Calculated properties

| Formula | Space group | System | Theory | Result |
|---|---|---|---|---|
| Ta3W2Mo3 | Immm | - | HSEsol | density of electronic states g(E) within roughly 0.2 eV on either side of the Fermi level 0.397 states/eV per atom |
| AuIr2Y3Mg3 | - | (10-10)-oriented slab, about 13 Å thick (on the ordered crystal's own axes), with La for the outermost Y | HSE06 | density of electronic states g(E) within roughly 0.2 eV on either side of the Fermi level 0.486 states/eV per atom |
| Zr2Ge | - | (100) film, about 10 Å thick, with Ti for the outermost Zr | r2SCAN | density of electronic states g(E) within roughly 0.2 eV on either side of the Fermi level 0.801 states/eV per atom; spin polarization near the Fermi level 4.30 %; maximum local spin moment 1.140 Bohr magnetons |
| Ti2NbRh3 | P4/mmm | (110) surface, 8.2 Å film | r²SCAN+SOC | density of electronic states g(E) within roughly 0.2 eV on either side of the Fermi level 0.797 states/eV per atom |
| monoclinic Bi2Rh | P2_1/c | (010) facet, 3.4 Å film | PBEsol | density of electronic states g(E) within roughly 0.2 eV on either side of the Fermi level 0.912 states/eV per atom |
| Pd2Te3 | - | (10-10)-oriented slab, about 11 Å thick, with Se for the outermost Te | HSE06 | density of electronic states g(E) within roughly 0.2 eV on either side of the Fermi level 0.223 states/eV per atom |
| tetragonal NiCoIr2 | I-4m2 | (100) facet, 7.2 Å film | PBEsol | density of electronic states g(E) within roughly 0.2 eV on either side of the Fermi level 1.582 states/eV per atom; spin polarization near the Fermi level -29.28 %; maximum local spin moment 1.667 Bohr magnetons |
| orthorhombic Co2Sc2Si | Immm | - | HISS | density of electronic states g(E) within roughly 0.2 eV on either side of the Fermi level 0.550 states/eV per atom |
| hexagonal AlPt5 | P-62m | - | WC | density of electronic states g(E) within roughly 0.2 eV on either side of the Fermi level 0.943 states/eV per atom |
| Nb2W | - | (001) film, about 10 Å thick | vdW-DF | density of electronic states g(E) within roughly 0.2 eV on either side of the Fermi level 1.325 states/eV per atom |
| monoclinic RuTa5 | C2/m | - | OFR2 | density of electronic states g(E) within roughly 0.2 eV on either side of the Fermi level 0.706 states/eV per atom |
| tetragonal CuThAsO | P4/nmm | (100) facet, 3.9 Å film | PBEsol | density of electronic states g(E) within roughly 0.2 eV on either side of the Fermi level 0.303 states/eV per atom |